DFT results

Compound & Symmetry & Case & Method & Result \\
\hline
Ti3Ag3S8 & R-3m, #166 & - & PBEsol+DMFT & maximum PM-phase persistent d-shell moment 0.065 μ_B; largest instantaneous d-shell moment m_inst 1.459 μ_B; mass enhancement factor 1.033 \\
Sc4AsSe3 & I4/mmm, #139 & - & r2SCAN meta-GGA & average DOS within approximately ±0.2 eV of the Fermi level 0.478 states/eV per atom \\
ordered Hf0.5Zr0.5STe & C2/m, #12 & sheet, 3-layer slab & optB88-vdW & calculated bandgap energy 0.00 eV \\
bixbyite Mn2O3 & Ia-3, #206 & neutral manganese vacancy (site 1 of 2), periodic cell with 40 atoms & r2SCAN+rVV10 & total spin magnetic moment of the cell 57 μ_B; maximum atom-resolved spin moment 3.465 μ_B \\